First-principles data

r²SCAN predicts that ZnSn(BO3)2 in R-3, no. 148 (600 K) has a median mean free path of heat carriers of 17 nm, a thermal-conductivity-weighted median phonon group velocity of 3.7 km s⁻¹ and a τ_median of heat-conducting phonons of 4.0 ps.

HSE06 with spin–orbit coupling gives p-type conduction in Sr2Zr3O8 in C2/m, no. 12 a S at carrier concentration 1e+18 cm⁻³ and T = 900 K of 841 μV/K, a S at carrier concentration 1e+19 cm⁻³ and T = 900 K of 643 μV/K, a S at carrier concentration 1e+20 cm⁻³ and T = 900 K of 445 μV/K and a S at carrier concentration 1e+21 cm⁻³ and T = 900 K of 251 μV/K.

r²SCAN gives Na4TlIn3O8 in R-3m, no. 166 (remark: without LO-TO splitting) a highest-frequency Γ mode without LO–TO splitting of 499 cm⁻¹.

HSE predicts that tin(II) chloride phosphate (Sn2(PO4)Cl) in Ama2, no. 40 has an electronic contribution to the dielectric constant of 3.95, an optical index n of 1.99, an optical birefringence of 0.088, a sub-bandgap reflectance of 0.109 and an electronic polarizability α_e of 16.9 Å³ per formula unit.